Calculated properties

Within scalar-relativistic r2SCAN, the isolated neutral F–Cu diatomic system (projectile: F, target: Cu at rest, energy: lab frame, scattering: classical, potential: repulsive part, state: lowest found) (remark: not checked against measurements) is found to have an elastic stopping cross section at 130 eV of 106 eV Å², an elastic stopping cross section at 390 eV of 183 eV Å², an elastic stopping cross section at 1299 eV of 297 eV Å² and an elastic stopping cross section at 3897 eV of 411 eV Å².
Within scalar-relativistic r2SCAN, the isolated neutral Se–Ru diatomic system (projectile: Ru, target: Se at rest, energy: lab frame, scattering: classical, potential: repulsive part, state: lowest found) (remark: not checked against measurements) is found to have an elastic stopping cross section at 228 eV of 499 eV Å², an elastic stopping cross section at 684 eV of 972 eV Å², an elastic stopping cross section at 2280 eV of 1760 eV Å² and an elastic stopping cross section at 6840 eV of 2790 eV Å².
Within scalar-relativistic r2SCAN, the isolated neutral As–Sn diatomic system (projectile: As, target: Sn at rest, energy: lab frame, scattering: classical, potential: repulsive part, state: lowest found) (remark: not checked against measurements) is found to have an elastic stopping cross section at 163 eV of 359 eV Å², an elastic stopping cross section at 489 eV of 691 eV Å², an elastic stopping cross section at 1631 eV of 1300 eV Å² and an elastic stopping cross section at 4893 eV of 2030 eV Å².
Within scalar-relativistic r2SCAN, the isolated neutral Li–Zn diatomic system (projectile: Li, target: Zn at rest, energy: lab frame, scattering: classical, potential: repulsive part, state: lowest found) (remark: not checked against measurements) is found to have an elastic stopping cross section at 111 eV of 30.2 eV Å², an elastic stopping cross section at 332 eV of 45.6 eV Å², an elastic stopping cross section at 1106 eV of 60.5 eV Å² and an elastic stopping cross section at 3318 eV of 70.0 eV Å².
Within scalar-relativistic r2SCAN, the isolated neutral Ne–La diatomic system (projectile: Ne, target: La at rest, energy: lab frame, scattering: classical, potential: repulsive part, state: lowest found) (remark: not checked against measurements) is found to have an elastic stopping cross section at 115 eV of 88.4 eV Å², an elastic stopping cross section at 344 eV of 159 eV Å², an elastic stopping cross section at 1145 eV of 269 eV Å² and an elastic stopping cross section at 3436 eV of 378 eV Å².
the isolated neutral Ca–Ba diatomic system (projectile: Ba, target: Ca at rest, energy: lab frame, scattering: classical, potential: repulsive part, state: lowest found) was studied in scalar-relativistic r2SCAN (remark: not checked against measurements; the basis may hold a barely bound electron too tightly), where its elastic stopping cross section at 4426 eV equals 2290 eV Å² and its elastic stopping cross section at 13279 eV equals 3440 eV Å².
Within scalar-relativistic r2SCAN, the isolated neutral O–Zn diatomic system (projectile: Zn, target: O at rest, energy: lab frame, scattering: classical, potential: repulsive part, state: lowest found) (remark: not checked against measurements) is found to have an elastic stopping cross section at 509 eV of 358 eV Å², an elastic stopping cross section at 1526 eV of 612 eV Å², an elastic stopping cross section at 5087 eV of 992 eV Å² and an elastic stopping cross section at 15260 eV of 1340 eV Å².
Within scalar-relativistic r2SCAN, an isolated pair of neutral Pd and Sn atoms (lowest electronic state found, classical scattering by the repulsive part of the potential, Pd striking Sn at rest, by laboratory energy) (remark: not checked against measurements) is found to have an elastic stopping cross section at 190 eV of 502 eV Å², an elastic stopping cross section at 569 eV of 983 eV Å², an elastic stopping cross section at 1896 eV of 1830 eV Å² and an elastic stopping cross section at 5689 eV of 3010 eV Å².
an isolated pair of neutral I and Ir atoms (lowest electronic state found, classical scattering by the repulsive part of the potential, I striking Ir at rest, by laboratory energy) was studied in scalar-relativistic r2SCAN (remark: not checked against measurements), where its elastic stopping cross section at 166 eV equals 454 eV Å², its elastic stopping cross section at 498 eV equals 909 eV Å², its elastic stopping cross section at 1660 eV equals 1760 eV Å² and its elastic stopping cross section at 4981 eV equals 2970 eV Å².
the isolated neutral N–Sr diatomic system (projectile: Sr, target: N at rest, energy: lab frame, scattering: classical, potential: repulsive part, state: lowest found) was studied in scalar-relativistic r2SCAN (remark: not checked against measurements), where its elastic stopping cross section at 726 eV equals 444 eV Å², its elastic stopping cross section at 2177 eV equals 792 eV Å², its elastic stopping cross section at 7255 eV equals 1230 eV Å² and its elastic stopping cross section at 21766 eV equals 1620 eV Å².
Within scalar-relativistic r2SCAN, the isolated neutral Mg–Y diatomic system (projectile: Mg, target: Y at rest, energy: lab frame, scattering: classical, potential: repulsive part, state: lowest found) (remark: not checked against measurements) is found to have an elastic stopping cross section at 127 eV of 162 eV Å², an elastic stopping cross section at 382 eV of 263 eV Å², an elastic stopping cross section at 1273 eV of 425 eV Å² and an elastic stopping cross section at 3820 eV of 587 eV Å².
an isolated pair of neutral Ag and Re atoms (lowest electronic state found, classical scattering by the repulsive part of the potential, Ag striking Re at rest, by laboratory energy) was studied in scalar-relativistic r2SCAN (remark: not checked against measurements), where its elastic stopping cross section at 158 eV equals 380 eV Å², its elastic stopping cross section at 474 eV equals 748 eV Å², its elastic stopping cross section at 1579 eV equals 1470 eV Å² and its elastic stopping cross section at 4738 eV equals 2510 eV Å².